crystal & symmetry & case & functional & remark & result \\
\hline
RhAuGa$_3$ & C2/m & - & PBEsol & - & D(E) averaged from about 0.2 eV below to about 0.2 eV above E$_F$ 0.358 states/eV per atom; shear modulus (VRH average) 32.02 GPa; Young's modulus (Voigt–Reuss–Hill average) 87.78 GPa; Poisson's ratio (Hill) 0.371; aggregate compressional wave velocity V$_P$ 3.900 km/s; v$_t$ (polycrystal) 1.768 km/s \\
Na$_2$TiNi$_2$S$_4$ (010) surface & C2/m & 5.2 Å film & PBEsol & - & D(E) averaged from about 0.2 eV below to about 0.2 eV above E$_F$ 0.617 states/eV per atom; near-E$_F$ spin polarization -28.88 %; highest spin moment of any atom 0.696 μB \\
In2PAs & P4/mmm & (110) surface, 5.6 Å film & r2SCAN & doubtful & D(E) averaged from about 0.2 eV below to about 0.2 eV above E$_F$ 0.527 states/eV per atom \\
La2Ni2Sn & P4/mbm & (100) surface, 11.2 Å film & PBEsol & - & D(E) averaged from about 0.2 eV below to about 0.2 eV above E$_F$ 0.646 states/eV per atom \\
Au$_3$Ag$_2$In (001) surface & P2/m & 6.4 Å film & HSE06 & doubtful: the k-mesh, or the interpolation on it, may be too coarse & D(E) averaged from about 0.2 eV below to about 0.2 eV above E$_F$ 0.321 states/eV per atom \\
Pd$_2$CuIn$_4$ (10-11) surface & R-3m & 7.3 Å film & r2SCAN & - & D(E) averaged from about 0.2 eV below to about 0.2 eV above E$_F$ 0.408 states/eV per atom \\
CaPdNiP$_2$ & - & (100) slab, about 8 Å thick, with Ba for the outermost Ca & r2SCAN & - & D(E) averaged from about 0.2 eV below to about 0.2 eV above E$_F$ 0.393 states/eV per atom \\
TaPd$_2$ (001) surface & I4/mmm & 4.2 Å film & HSE06 & - & D(E) averaged from about 0.2 eV below to about 0.2 eV above E$_F$ 0.871 states/eV per atom \\
Mg$_4$Ag$_3$Sn & R-3m & - & r²SCAN+D3(BJ)-ATM+SOC & - & D(E) averaged from about 0.2 eV below to about 0.2 eV above E$_F$ 0.271 states/eV per atom \\
HfTiNbSn & - & (110) slab, about 12 Å thick, with Pb for the outermost Sn & PBEsol & - & D(E) averaged from about 0.2 eV below to about 0.2 eV above E$_F$ 1.001 states/eV per atom \\
W$_4$Rh$_5$Zn & P4/mmm & - & LDA & - & D(E) averaged from about 0.2 eV below to about 0.2 eV above E$_F$ 0.483 states/eV per atom \\
HfCuGe$_2$ (100) surface & P4/nmm & 9.4 Å film & r²SCAN+SOC & - & D(E) averaged from about 0.2 eV below to about 0.2 eV above E$_F$ 0.470 states/eV per atom \\